Simulation summary

Cd<sub>3</sub>Zn<sub>2</sub>Se<sub>2</sub>Te<sub>3</sub> [Imm2, No. 44] (-1% equibiaxial strain in (010)) was studied in PET-OMat-S (machine-learned potential), where its lowest optical phonon at the zone centre (negative if imaginary) equals 30.15 cm⁻¹.
MgTe [R-3m, No. 166] (uniaxial strain ε = +1% along [11-20]) was studied in HSE06+D3, where its lowest optical phonon at the zone centre (negative if imaginary) equals 61.13 cm⁻¹.
antiperovskite Ca<sub>3</sub>SnO (-4.5% axial strain along [111] at fixed cross-section) was studied in CHGNet 0.3.0 (machine-learned potential), where its lowest optical phonon at the zone centre (negative if imaginary) equals -127.3 cm⁻¹.
Ta<sub>2</sub>Nb<sub>2</sub>AsSb<sub>3</sub> [Pmm2, No. 25] was studied in DFT (PBEsol), where its lowest optical phonon at the zone centre (negative if imaginary) equals 51.06 cm⁻¹.
Within PET-OMat-S (machine-learned potential), NaNbO<sub>2</sub> [R3m, No. 160] is found to have a lowest optical phonon at the zone centre (negative if imaginary) of 158.5 cm⁻¹, a mean lattice thermal conductivity at 300 K of 20.88 W/(m K), a lattice thermal conductivity across the c axis at 300 K of 27.95 W/(m K), a lattice thermal conductivity along the c axis at 300 K of 6.748 W/(m K) and a mean lattice thermal conductivity at 300 K with a single isotope of each element of 20.89 W/(m K).
Within DFT (PBEsol), YNi<sub>2</sub>Ga<sub>2</sub>C [P4/mmm, No. 123] is found to have a lowest optical phonon at the zone centre (negative if imaginary) of 29.68 cm⁻¹.
Within PET-OMat-S (machine-learned potential), HfAuAgZn [F-43m, No. 216] (keeping the HfAuCuZn lattice) is found to have a lowest optical phonon at the zone centre (negative if imaginary) of 115.8 cm⁻¹.
Within PET-OMAD-S (machine-learned potential), RbNaPdC<sub>2</sub> [P3m1, No. 156] is found to have a lowest optical phonon at the zone centre (negative if imaginary) of 35.65 cm⁻¹.
Zn<sub>2</sub>GaPN<sub>4</sub> [I-4, No. 82] (+1% equibiaxial strain in (001)) was studied in DFT (PBEsol), where its lowest optical phonon at the zone centre (negative if imaginary) equals 168.5 cm⁻¹.
Within DFT (r2SCAN), Lu<sub>2</sub>O<sub>2</sub>Te [P-3m1, No. 164] (+1% biaxial strain in (10-10), no Poisson relaxation) is found to have a lowest optical phonon at the zone centre (negative if imaginary) of 96.03 cm⁻¹.
AlTe [Fm-3m, No. 225] (uniaxial strain ε = +0.75% along [001]) was studied in DFT-LDA, where its lowest optical phonon at the zone centre (negative if imaginary) equals 134.4 cm⁻¹.
Within PET-OMat-S (machine-learned potential), IrAlCu<sub>2</sub> [P4mm, No. 99] is found to have a lowest optical phonon at the zone centre (negative if imaginary) of 128.6 cm⁻¹.